Simulation summary

thortveitite-type magnesium diarsenate by an optimally tuned hybrid (PBE-based, with a spin-orbit correction) => calculated excess of the least direct gap over the band gap, by the optimally tuned hybrid 0.00 eV
Mg2CdO3 in P-3m1, no. 164 by an optimally tuned hybrid (PBE-based, with a spin-orbit correction) => calculated excess of the least direct gap over the band gap, by the optimally tuned hybrid 0.18 eV
BaCu2SnS4 (barium copper tin sulfide) in I222, no. 23 by an optimally tuned hybrid (PBE-based, with a spin-orbit correction) => calculated excess of the least direct gap over the band gap, by the optimally tuned hybrid 0.05 eV
BaLaRhTiO6 in P21/m, no. 11 by an optimally tuned hybrid (PBE-based, with a spin-orbit correction) => calculated excess of the least direct gap over the band gap, by the optimally tuned hybrid 0.01 eV
InGeSiAs in I212121, no. 24 by an optimally tuned hybrid (PBE-based, with a spin-orbit correction) => calculated excess of the least direct gap over the band gap, by the optimally tuned hybrid 0.00 eV
Mg2Cd2TeSe3 in C2, no. 5 by an optimally tuned hybrid (PBE-based, with a spin-orbit correction) => calculated excess of the least direct gap over the band gap, by the optimally tuned hybrid 0.00 eV
LiTlCd2Te4 in I-42m, no. 121 by an optimally tuned hybrid (PBE-based, with a spin-orbit correction) => calculated excess of the least direct gap over the band gap, by the optimally tuned hybrid 0.00 eV
TlGaO2(OH)2 in P21/m, no. 11 by an optimally tuned hybrid (PBE-based, with a spin-orbit correction) => calculated excess of the least direct gap over the band gap, by the optimally tuned hybrid 0.00 eV
ZnSc3Ga5TiO15 in C2/m, no. 12 by an optimally tuned hybrid (PBE-based, with a spin-orbit correction) => calculated excess of the least direct gap over the band gap, by the optimally tuned hybrid 0.00 eV
HgAl2S4 in Pc, no. 7 by an optimally tuned hybrid (PBE-based, with a spin-orbit correction) => calculated excess of the least direct gap over the band gap, by the optimally tuned hybrid 0.00 eV
In2SnO5 in Cmcm, no. 63 by an optimally tuned hybrid (PBE-based, with a spin-orbit correction) => calculated excess of the least direct gap over the band gap, by the optimally tuned hybrid 0.11 eV
Dion–Jacobson layered perovskite CsBa2Nb3O10 by an optimally tuned hybrid (PBE-based, with a spin-orbit correction) => calculated excess of the least direct gap over the band gap, by the optimally tuned hybrid 0.35 eV
CuZnScS3 in R3m, no. 160 by an optimally tuned hybrid (PBE-based, with a spin-orbit correction) => calculated excess of the least direct gap over the band gap, by the optimally tuned hybrid 0.62 eV
SbI3Br2Cl6 in P-1, no. 2 by an optimally tuned hybrid (PBE-based, with a spin-orbit correction) => calculated excess of the least direct gap over the band gap, by the optimally tuned hybrid 0.02 eV
GeSe2 (germanium(IV) selenide) in P42/nmc, no. 137 by an optimally tuned hybrid (PBE-based, with a spin-orbit correction) => calculated excess of the least direct gap over the band gap, by the optimally tuned hybrid 0.00 eV
HgCdS2 in P3m1 by an optimally tuned hybrid (PBE-based, with a spin-orbit correction) => calculated excess of the least direct gap over the band gap, by the optimally tuned hybrid 0.00 eV
CaMgS2 in Pmma, no. 51 by an optimally tuned hybrid (PBE-based) => calculated excess of the least direct gap over the band gap, by the optimally tuned hybrid 0.05 eV, tuned share of exact exchange at short range 36.1 %, spread of the Wannier function that it's tuned on 2.05 Å²
ZrRuTe in F-43m by an optimally tuned hybrid (PBE-based, with a spin-orbit correction) => calculated excess of the least direct gap over the band gap, by the optimally tuned hybrid 0.05 eV
Mg2Ga3S6 in P1 by an optimally tuned hybrid (PBE-based, with a spin-orbit correction) => calculated excess of the least direct gap over the band gap, by the optimally tuned hybrid 0.09 eV
AlTaO4 (aluminum orthotantalate) in P3121, no. 152 by an optimally tuned hybrid (PBE-based, with a spin-orbit correction) => calculated excess of the least direct gap over the band gap, by the optimally tuned hybrid 0.00 eV
Li4BiInO6 in P2/c by an optimally tuned hybrid (PBE-based, with a spin-orbit correction) => calculated excess of the least direct gap over the band gap, by the optimally tuned hybrid 0.00 eV
YAgScGaO5 in P31m by an optimally tuned hybrid (PBE-based, with a spin-orbit correction) => calculated excess of the least direct gap over the band gap, by the optimally tuned hybrid 0.00 eV
Ca2YMoO5N in Cmc21 by an optimally tuned hybrid (PBE-based, with a spin-orbit correction) => calculated excess of the least direct gap over the band gap, by the optimally tuned hybrid 0.13 eV
orthorhombic scandium(III) molybdate by an optimally tuned hybrid (PBE-based, with a spin-orbit correction) => calculated excess of the least direct gap over the band gap, by the optimally tuned hybrid 0.10 eV